[r2SCAN+rVV10] Ti5Si3(10-10)/PtAl(100) stack: work of separation = 3.69 J/m², minimum atom–atom distance between film and substrate = 2.40 Å, V_CPD = -0.49 eV
[r2SCAN+rVV10] R-3m Sb2Te3(0001) on Cm AlGa3N4(010) [wurtzite (11-20)]: work of separation = 0.48 J/m², minimum atom–atom distance between film and substrate = 2.87 Å, dipole potential step across the interface = -0.61 eV